When Ar at a Σ = 5 (001) twist boundary in bcc Mo (solute coverage of one atom per 0.99 nm²) is calculated with DFT (r2SCAN) (remark: not checked against measurements), the solute segregation energy at the fracture surface, lowest-energy site of both surfaces, relative to a substitutional site in bulk Mo (negative means attraction to the surface) is -8.80 eV.
When Cr segregated to the coincidence interface between Mo(110) and body-centered cubic Ta(110) (area per solute 0.63 nm², surface cell ratio 9:8, relative rotation 19.5°, residual Ta strain 1.1% / 1.1%) is calculated with DFT (r2SCAN) (remark: not checked against measurements; an idealized interface, with no sites tried inside the Ta; an atom of the conductor has entered the other material), the ΔE_seg^s, bulk Mo substitutional site → Mo fracture surface (negative if segregation is favored) is -0.95 eV.
We ran DFT (r2SCAN) on nickel at the coincidence-lattice interface between the (110) face of Mo and the (0001) face of Ru (area per solute 1.05 nm², surface cell ratio 15:16, relative rotation 24.7°, residual Ru strain 3% / 0.9%) (remark: not checked against measurements; an idealized interface, with no sites tried inside the Ru) and found that its solute segregation energy from a bulk Mo substitutional site to the Ru fracture surface (negative = favourable) is -0.25 eV.
When In at the Mo/TaN coincidence phase boundary, (110) plane of Mo against the Ta-terminated (0001) plane of WC-type TaN (1.05 nm² of interface per solute atom, surface cell ratio 15:14, relative rotation 0.4°, residual TaN strain 1.4% / -0.7%) is calculated with DFT (r2SCAN) (remark: not checked against measurements; an idealized interface, with no sites tried inside the TaN; the host has moments that may be an artifact), the E_seg,FS (solute, bulk Mo substitutional site to TaN fracture surface, negative if bound) is -1.81 eV.
We ran DFT (r2SCAN) on interfacial Fe in the Mo(110)/SiO2(0001) coincidence interface (crystalline SiO2, α-quartz structure, O-terminated) (1.19 nm² of interface per solute atom, surface cell ratio 17:6, relative rotation 4.7°, residual SiO2 strain -0.9% / -4.3%) (remark: not checked against measurements; an idealized interface, with no sites tried inside the SiO2; the partner has distorted; the conductor would break within itself first; the fracture surfaces are metastable; the bare oxygen-rich face may have a lower form) and found that its ΔE_seg^s, bulk Mo substitutional site → Mo fracture surface (negative if segregation is favored) is -0.59 eV.
We ran DFT (r2SCAN) on Ni at the coincidence interface of Mo(110) with Si-terminated 3C-SiC(111) (one solute atom per 0.84 nm², matched at 6:5 surface cells, rotated by 19.5°, SiC strained by 2.3% and 0.2%) (remark: not checked against measurements; an idealized interface, with no sites tried inside the SiC) and found that its ΔE_seg^s, bulk Mo substitutional site → Mo fracture surface (negative if segregation is favored) is -1.25 eV.
When hafnium at the coincidence-lattice interface of molybdenum (110) with the (0001) face of β-phase Si3N4 (1.05 nm² of interface per solute atom, surface cell ratio 15:2, relative rotation 19.5°, residual Si3N4 strain 3.6% / 1.5%) is calculated with DFT (r2SCAN) (remark: not checked against measurements; an idealized interface, with no sites tried inside the Si3N4; the fracture surfaces are metastable; the parted face has a broken bond, near which the guest sits; includes a transfer of charge that parted faces wouldn't have), the E_seg,FS (solute, bulk Mo substitutional site to Si3N4 fracture surface, negative if bound) is -3.07 eV.